{"compound": "TaAsTe", "space_group": "Immm", "system": "(100) surface, 5.4 Å film", "method": "DFT-PBEsol", "E_surf [J m⁻²]": 1.17}
{"compound": "monoclinic Mg2Cd2S3Se(010)", "space_group": "No. 8", "system": "8.2 Å thick film", "method": "DFT (r2SCAN)", "E_surf [J m⁻²]": 0.48}